compound & symmetry & theory & μ$_n$ computed using full matrix elements [cm²/(V s)] \\
\hline
BeK$_4$As$_2$ & R-3m, #166 & full matrix elements in PBEsol, on HSE06's bands & 95 \\
orthorhombic GaNdO$_3$ & - & full matrix elements in PBEsol, on HSE06's bands & 110 \\
Ag$_2$SiSe$_3$ & Cc, #9 & full matrix elements in PBEsol, on HSE06's bands & 340 \\
Ag$_2$GeS$_3$ & Cc, #9 & full matrix elements in PBEsol, on HSE06's bands & 460 \\
ErRbCs$_2$O$_3$ & C2/m, #12 & full matrix elements in PBEsol, on HSE06's bands & 27 \\
Al$_3$AgAs$_2$Te$_2$ & P-4m2, #115 & full matrix elements in PBEsol, on HSE06's bands & 190 \\
chalcopyrite CuAlSe2 & I-42d & full matrix elements in PBEsol, on HSE06's bands & 1000 \\
Al$_2$BeSiN$_4$ & I-42m, #121 & full matrix elements in PBEsol, on HSE06's bands & 840 \\